DFT results

diamond cubic Si (Fd-3m), Pt on Si's site next to interstitial O, charge 0, Cs symmetry, local vibrational mode: the highest of 2, an asymmetric Si-O-Si stretch
functional: r2SCAN
share of the mode's kinetic energy (on the defect's O): 0.81
share of the mode's kinetic energy (on a Si 1.62 Å from the defect's O, the higher in share of 2 such): 0.10
share of the mode's kinetic energy (on a Si 1.62 Å from the defect's O, the lower in share of 2 such): 0.09
angle of the motion from a ⟨111⟩ direction (for the defect's O): 0 degrees